Simulation summary

VTe₂, 2D sheet
functional: DFT (PBE)
E_vac − E_CBM: 4.77 eV

SnBiSbTe4, sheet
functional: DFT (PBEsol)
E_vac − E_CBM: 4.37 eV

PtS₂, 2D sheet, two layers, turned 180°, S over a deeper S
functional: HSE06@PBE
remark: doubtful
E_vac − E_CBM: 4.47 eV

SbNbC2, sheet, two layers, turned 180°, Sb over Sb
functional: HSE03
remark: doubtful
E_vac − E_CBM: 5.55 eV